Simulation summary

When Ba(BF₄)₂ (P4̄n2) is calculated with G0W0 with spin-orbit coupling, the calculated band gap is 13.3 eV.
When Mn₅Co₄B₂ (I4₁/amd) is calculated with r²SCAN, the calculated band gap is 0.0 eV.
We ran r²SCAN on θ-TaN and found that its calculated band gap is 0.0 eV. Experiment gives TaN (ε, hexagonal B35) a band gap of 0 eV (a metal, no gap).
We ran r²SCAN on Ti₅SnN₂ (Cmmm) and found that its calculated band gap is 0.0 eV.
We ran r²SCAN on HfRuRh₂In₂ (Cmmm) and found that its calculated band gap is 0.0 eV.
We ran GW (G0W0 from r2SCAN) on NaSi₂N₃ (P6₁) and found that its calculated band gap is 5.6 eV.
When NbW₉ (P2/m) is calculated with r²SCAN, the calculated band gap is 0.0 eV.
When AlV₃O₉ (C2/c) is calculated with HSE, the calculated band gap is 3.9 eV.
When Zr₉O₁₀ (Amm2) is calculated with HSE, the calculated band gap is 0.4 eV.